Calculated properties

Crystal  Symmetry  System  Method  Remark  Result
gaseous ScCl2  -  name: scandium dichloride  binary-encounter-Bethe (BEB) theory on G0W0 levels//ωB97X-D3(BJ)  not checked against measurements  total electron-impact ionization cross section at 50 eV 11.0 Å²; total electron-impact ionization cross section at 70 eV 11.3 Å²; total electron-impact ionization cross section at 100 eV 10.8 Å²; total electron-impact ionization cross section at 200 eV 8.31 Å²; total electron-impact ionization cross section at 500 eV 4.78 Å²; total electron-impact ionization cross section at 1000 eV 2.87 Å²
clean Ti(0001)  -  ordered monolayer of the amine C4H11N (R-NH2 → RNH2*, R = butyl), areal density 3.85 nm⁻², 2-molecule supercell  BEEF-vdW on rev-vdW-DF2 geometries  this kind of calculation missed its lab check; r2SCAN+rVV10's magnetism here may be an artefact; such changes were mostly too negative; without spin, though the layer may be magnetic  ΔΦ -2.37 eV
α-Al₂O₃(0001) (hydroxylated, bridging OH: 15.3 nm⁻²)  -  loss peak (mostly the O-H stretch of weakly hydrogen-bonded OH bonded to two Al; the higher in wavenumber of 2 such) in the infrared difference spectrum (after less before, reacting groups only, field normal to the surface, 20 cm-1 line width) of the step O-H* + O-SiMe2(NMe2)* → (O)2SiMe2* + HNMe2 (earlier: SiMe2(NMe2)2 binds at O-H and loses NMe2 as HNMe2), cell covering 1.4 square nanometres  r2SCAN+rVV10  not checked against measurements; the product may have lower forms  lost infrared intensity, normalised to one cell and quoted for a single line of matching height 37 km/mol
C  Fd-3m  Mg on C's site next to Si on C's site, charge +1, spin 1/2, about Cs symmetry, nucleus: C with 4 C at 1.48 to 1.57 Å, 1.48 Å from the atom with the most spin, mean of 2 alike  r2SCAN on HSE06 geometries  probably depends on the cell's size; in a test radical the isotropic part was over 25% off the all-electron value  ¹³C Fermi contact term a -7.02 MHz; dipolar ¹³C hyperfine coupling constant T (A∥ = a_iso + 2T) 2.60 MHz